Simulation summary

SnSSe, sheet, strained +1% along both in-plane axes by DFT-HSE06 (remark: doubtful) → CBM depth below vacuum 5.19 eV
Sn4Cu2AuCo in No. 156, uniaxial [11-20] strain of -2% by DFT-PBEsol → DOS near E_F (about ±0.2 eV) 0.398 states/eV per atom, elastic strain energy 2.186 meV atom⁻¹, σ (uniaxial, tension positive) -1.609 GPa
FeLaSi in No. 129, uniaxial [001] strain of -3% by DFT-r2SCAN → frequency of the lowest Γ-point optical mode (negative values denote imaginary frequencies) 97.48 cm-1
vanadium(III) oxyfluoride in No. 166 by DFT-r2SCAN → calculated bandgap 1.79 eV
zinc metasilicate in No. 12, uniaxial [010] strain of +3% by rigid-ion Morse (force field) (remark: doubtful: it relaxed to a cell whose proportions differ from the given one's by over 8%; without LO-TO splitting) → highest-frequency Γ mode without LO–TO splitting 947 cm-1
titanium dioxide-II, uniaxial [001] strain of +0.5% by DFT-PBEsol (remark: without LO-TO splitting) → highest-frequency Γ mode without LO–TO splitting 805 cm-1; vs lab value: unstrained TiO2 (rutile, P42/mnm): highest zone-centre phonon = 826 cm⁻¹ (B2g, highest Raman-active mode)
Sn2LaKO6 in No. 123, starting from the monoclinic Cm structure by MACE-MPA-0+D3(BJ) (machine-learned potential) → ΔE relative to P4/mmm 0.00 meV atom⁻¹
MoTa2CN2 in No. 38 by DFT-PBE → ρ 12.01 g/cm^3, mean nearest-neighbour distance 2.069 angstrom, length of lattice vector a 2.900 angstrom, lattice parameter b 9.167 angstrom, c 5.180 angstrom, mean Mo-site bond distance (CN = 3) 2.018 angstrom